{"formula": "tetragonal SnPb4SeTe4(110) surface", "sg": "I4mm", "case": "9.5 Å film", "xc": "hybrid DFT (HSE06)", "electron affinity (EA) [eV]": 3.60}
{"formula": "orthorhombic ordered In0.2Al0.8As0.6Sb0.4(010) surface", "sg": "Imm2", "case": "8.4 Å film", "xc": "hybrid DFT (HSE06)", "electron affinity (EA) [eV]": 3.93}
{"formula": "Cs2RuO2Cl4", "sg": "I4/mmm", "case": "(100) surface, 14.5 Å film", "xc": "rev-vdW-DF2", "electron affinity (EA) [eV]": 5.03}
{"formula": "tetragonal rubidium lithium fluoride RbLi2F3(100) surface", "sg": "I4/mmm", "case": "7.7 Å film", "xc": "DFT (r2SCAN)", "electron affinity (EA) [eV]": 0.52}